Simulation summary

Crystal; Functional; per-axis rms displacement of Zn atoms from equilibrium at 298 K [Å]; per-axis rms displacement of S atoms from equilibrium at 298 K [Å]
15R-ZnS; r2SCAN; 0.102; 0.089